tetragonal Ti4ZnGa11 (#99) by DFT-HSE06 → elastic constant C33 210.6 GPa, elastic constant C44 65.30 GPa, Poisson's ratio (Hill average) 0.225